Computed values

ScZrRuIr in F-43m, (110) surface, 6.8 Å film
functional: DFT-PBEsol
surface energy: 2.25 J/m2

Fe2Nb2O7 in C2/m, No. 12
functional: r²SCAN+rVV10
largest spin moment on one atom: 3.554 μB

Mg3Zn5S5Te3 in P3m1, No. 156
functional: RS-DDH
calculated widest gap near the Fermi level: 1.690 eV
calculated gap between filled and empty levels: 1.690 eV

MgGaNO in Pca2_1, No. 29
functional: DFT-PBEsol
volume: 11.8 Å³/atom